Computed values

r2SCAN+rVV10+SOC run on SrPd2Bi2 (P-1), neutral antisite Sr on the Bi sublattice (4-fold site), 30-atom simulation cell finished: density of states within about 0.4 eV of the Fermi level = 0.459 states/eV per atom
PBEsol run on SrNiSe2 (Cmcm) finished: density of states within about 0.4 eV of the Fermi level = 0.477 states/eV per atom
PBEsol run on Sr5Au4Ge (P4/mmm), substitutional Ba on the Sr site (site 3 of 3), on 1 of 20 sublattice sites finished: density of states within about 0.4 eV of the Fermi level = 0.554 states/eV per atom
PBEsol run on Pd4BiSe (C2/m), substitutional Pt on the Pd site (next to 1 Bi, 7 Pd and 3 Se), on 1 of 16 sublattice sites finished: density of states within about 0.4 eV of the Fermi level = 0.493 states/eV per atom
HSE06 run on A15 Mo3Pt (Pm-3n), substitutional Si on the Pt site, on 1 of 8 sublattice sites finished: density of states within about 0.4 eV of the Fermi level = 0.714 states/eV per atom
HSE06 run on CoNiInSb (Pmma), neutral antisite In on the Sb sublattice, 32-atom simulation cell finished: density of states within about 0.4 eV of the Fermi level = 0.328 states/eV per atom, spin polarisation near the Fermi level = 4.67 %, net spin moment of the cell = 11.11 μB, largest spin moment on one atom = 1.726 μB
r2SCAN run on Ca3PdGa3Sn2 (P-62m) finished: density of states within about 0.4 eV of the Fermi level = 0.362 states/eV per atom
MS-PBEl run on CrRu3 (P-6m2), Mo substituting for Cr, 1 in 9 finished: density of states within about 0.4 eV of the Fermi level = 1.000 states/eV per atom
HISS run on La2Ag3Zn4In (P-4m2), neutral Ag vacancy (4-fold site), 30-atom cell finished: density of states within about 0.4 eV of the Fermi level = 0.557 states/eV per atom
rVV10 run on Mo3SnS7Te (P3m1), substitutional Sb on the Mo site (site 1 of 3), 16.7% Sb-doped finished: density of states within about 0.4 eV of the Fermi level = 0.183 states/eV per atom
HSE06 run on CrRu2Be (Fm-3m) finished: density of states within about 0.4 eV of the Fermi level = 0.249 states/eV per atom
r2SCAN+D3(BJ) run on YRh4CuGa2 (P4/mmm) finished: density of states within about 0.4 eV of the Fermi level = 0.470 states/eV per atom
mBEEF run on HoFe3C2 (P6/mmm) finished: density of states within about 0.4 eV of the Fermi level = 0.644 states/eV per atom, spin polarisation near the Fermi level = -40.02 %, largest spin moment on one atom = 3.644 μB
MS-PBEl run on Nb2Se (P4/nmm) finished: density of states within about 0.4 eV of the Fermi level = 0.595 states/eV per atom
r2SCAN run on Y2ZrN3 (I4/mmm), La substituting for Y, 1 in 10 finished: density of states within about 0.4 eV of the Fermi level = 0.191 states/eV per atom
HSE06 run on A15 Mo3Ge (Pm-3n), substitutional Co on the Ge site, 25% Co-doped finished: density of states within about 0.4 eV of the Fermi level = 0.427 states/eV per atom, spin polarisation near the Fermi level = -7.15 %, net spin moment of the cell = 2.658 μB, largest spin moment on one atom = 2.361 μB